First-principles data

Within HSEsol, an arsenic substitutional on sulfur (site 1 of 3) in TiPt4S3Se7 [#156] (1 in 9) is found to have an electronic density of states near the Fermi level (within about 0.4 eV) of 0.095 states/eV per atom.
Within r2SCAN, a (010)-oriented surface of Ag2Zn2TeO6 [#12] (4.6 Å film) is found to have an electron affinity of 3.92 eV.
Cs3Ag2Cl3Br2 [#139] was studied in r2SCAN, where its heat of formation equals -1.55 eV/atom.
Within PBEsol, a neutral vacant silver site in Rb2AgAuH6 [#139] (40-atom cell, from the pure elements) is found to have a formation energy E_f of 1.30 eV.